compound; space group; system; method; remark; substitution energy [eV]
Cs3TeO3F3; R3; Cl substituting for F, 1 in 9; DFT (r2SCAN); -; 2.0
delta′-Ti2N; -; Rh_Ti center, 1/20 substitution; PET-MAD-S 1.6 (machine-learned potential); -; 1.8
Pt3AgCu8; Pmmm; Fe substituting for Pt (next to 12 Cu), 1 in 12; PET-OMat-S (machine-learned potential); -; 1.3
CaNi4Sn2; I4/mcm, tetragonal; Pt_Ni center, 1/16 substitution; DFT (r2SCAN); -; -0.7
Hf7TiC8; P4/mmm; P substituting for C (site 1 of 4), 1 in 16; rVV10; doubtful: it includes the strain energy of another functional's geometry; 0.8
BaSrPdAg; F-43m, cubic; Ni_Ag center, 1/8 substitution; DFT (r2SCAN); -; 1.0
V3SnO8; P2, monoclinic; Ta_V center (site 2 of 3), 1/6 substitution; hybrid DFT (HSE06); doubtful: it includes the strain energy of another functional's geometry; -1.9
orthorhombic LaTiO3; -; Br_O center (4-fold site), 1/24 substitution; DFT (LDA); doubtful: it includes the strain energy of another functional's geometry; 6.8